Within LDA, Cd substituting for Pd in La2CoPdC (space group P4/mmm) (1 in 6) is found to have a density of states within about 0.4 eV of the Fermi energy of 0.593 states/eV per atom.
A neutral native Sr interstitial in Sr$_{8}$Sb$_{5}$S (space group I-4, tetragonal) (28 atoms/cell) was studied in BLYP, where its density of states within about 0.4 eV of the Fermi energy equals 0.009 states/eV per atom.
Within MACE-MPA-0 (machine-learned potential), Ni4AgAl5 (space group P4/mmm) is found to have a Voigt–Reuss–Hill shear modulus of 53.35 GPa, a VRH-averaged elastic modulus E of 141.8 GPa, an elastic stiffness coefficient c$_{11}$ of 193.6 GPa, an elastic stiffness coefficient c$_{12}$ of 114.7 GPa, an elastic stiffness coefficient c$_{13}$ of 116.1 GPa and an elastic stiffness coefficient c$_{33}$ of 168.0 GPa.
A (1 0 0) slab of zirconium niobium vanadium nitride (ZrNb$_{2}$VN$_{4}$) (space group Imm2, orthorhombic) (5.9 Å thick) was studied in HSE06, where its density of states within about 0.2 eV of the Fermi energy equals 0.335 states/eV per atom.
Within HSE06, W substituting for Mo in beta-HfMo2O8 (space group C2/c) (1 in 8) is found to have an a-axis lattice constant of 11.36 Å, a b lattice parameter of 7.996 Å, a cell parameter along the c axis of 7.452 Å, an average distance from the dopant site to its 5 nearest neighbors of 1.867 Å and a change in average atomic volume of -0.022 %.
Within HSE06, Yb2SnGe2 (space group P4/mbm) is found to have a density of states within about 0.4 eV of the Fermi energy of 0.353 states/eV per atom.
Within r2SCAN+SOC, Ca$_{2}$MgAu$_{4}$Ga$_{3}$ intermetallic (space group P-4m2, tetragonal) is found to have a density of states within about 0.4 eV of the Fermi energy of 0.420 states/eV per atom.
A (1 1 0) slab of MgYAu$_{2}$ intermetallic (space group P4/mmm, tetragonal) (9.6 Å thick) was studied in WC (remark: doubtful), where its density of states within about 0.2 eV of the Fermi energy equals 0.648 states/eV per atom.
Within HSEsol, the neutral Br vacancy in a sheet of cadmium manganese bromide (CdMn$_{2}$Br$_{6}$) (36 atoms/cell) is found to have a calculated largest spacing between adjacent energy levels near the Fermi level of 3.536 eV, a total magnetic moment per cell of 39 μ_B and a maximum spin magnetic moment on a single atom of 4.620 μ_B.
A slab cut parallel to the (110) plane of Pt$_{3}$Pd$_{2}$ intermetallic (≈8-Å-thick layer, film plane {100} in the underlying cubic frame, outermost Pd exchanged for Au) was studied in r2SCAN, where its calculated band gap equals 0.00 eV.
Neutral Ir on the Co site in W$_{2}$Ir$_{3}$Co$_{3}$ intermetallic (space group P-6m2, hexagonal) (24 atoms/cell) was studied in PBEsol, where its density of states within about 0.4 eV of the Fermi energy equals 0.723 states/eV per atom, its degree of spin polarisation around E$_{F}$ equals 2.97 % and its maximum spin magnetic moment on a single atom equals 0.510 μ_B.
The (110) surface of La2AuCu (space group Pmn21) (7.9 Å film) was studied in PBEsol, where its density of states within about 0.2 eV of the Fermi energy equals 0.960 states/eV per atom.
The neutral La vacancy in La$_{3}$CoAl$_{3}$Sn$_{2}$ intermetallic (space group P31m, trigonal) (pure-element reservoirs, 27-atom supercell) was studied in PET-OMat-S (machine-learned potential), where its formation enthalpy equals 3.04 eV.
Within r2SCAN, a (1 1 0) slab of HfZrCSi (space group P4/mmm, tetragonal) (10.0 Å thick) is found to have a nearest-neighbor distance averaged over all atoms of 2.390 Å, a geometric slab thickness excluding atomic radii of 8.532 Å and a minimum nearest-neighbour distance of 2.207 Å.
Within HSE06, a (0 0 1) slab of V$_{4}$Rh$_{4}$Co intermetallic (space group I4/mmm, tetragonal) (7.3 Å thick) is found to have a density of states within about 0.2 eV of the Fermi energy of 0.891 states/eV per atom.
Neutral Sb on the As site (next to 3 Ga and 1 In) in InGa$_{3}$As$_{3}$Sb (space group Pm, monoclinic) (32 atoms/cell) was studied in M06-SX, where its calculated HOMO-LUMO gap equals 0.103 eV.